[HSE06@PBE] ordered In0.5Ga0.5S (100) in Pmn21, 3.8 Å thick film: theoretical band gap = 1.9 eV
[r²SCAN] MgPb (100) in Pmma, 16.0 Å thick film (remark: doubtful: the cells may differ in a second way, such as a distortion that only some of them made, so their differences needn't come from the stated change): work function = 3.8 eV
[GGA-PBE] rutile-type WO2 (001), 9.3 Å thick film: density of states within about 0.2 eV of the Fermi level = 0.322 states/eV per atom
[RPBE] Ta3CN2 (010) in Amm2, 4.6 Å thick film (remark: doubtful: it includes the strain energy of another functional's geometry): surface energy = 3.1 J/m²
[GGA-PBEsol] YTaO4 in P21/c, (010) surface, 7.4 Å film: ionization potential = 7.5 eV
[GGA-PBEsol] ordered PtS0.5SeTe0.5 in Cm: lattice constant a = 11.86 Å, lattice constant b = 3.781 Å, lattice constant c = 6.540 Å
[r²SCAN+rVV10] ordered Si0.3125Ge0.6875 in Pm: volume = 22 Å³ per atom
[PET-OMAD-S (machine-learned potential)] ordered W0.25Mo0.75N in P-3m1, neutral missing N atom (next to 6 Mo), 32-atom supercell, elemental reference states: defect formation energy = 1.6 eV